{"compound": "corundum (aluminum(III) oxide)", "system": "P at the Al position, direction-averaged, q = +2, n_def = 1e20 cm⁻³, carrier-phonon scattering not included", "method": "HSE06 (partly with r²SCAN force constants) + T-matrix and Boltzmann transport", "remark": "the same calculation in r2SCAN missed its lab check on dopants that give free carriers; the defect's scattering is probably a little low", "lattice thermal conductivity at 200 K [W/(m K)]": 60.6, "lattice thermal conductivity at 400 K [W/(m K)]": 23.6, "lattice thermal conductivity at 600 K [W/(m K)]": 15.4}
{"compound": "quartz (silicon(IV) oxide)", "space_group": "P3221", "system": "vacancy on the Si sublattice paired with Zr at the Si position, charge -1, spin 1/2, about C1 symmetry, nucleus: Si with 4 O at 1.59 to 1.71 Å, 2.43 Å from the atom with the most spin", "method": "DD-PBE0 on HSE06 geometries", "remark": "the isotropic part lacks core polarization", "isotropic ²⁹Si hyperfine coupling a [MHz]": 10.4, "axial ²⁹Si hyperfine coupling b (A∥ = a + 2b) [MHz]": -0.55}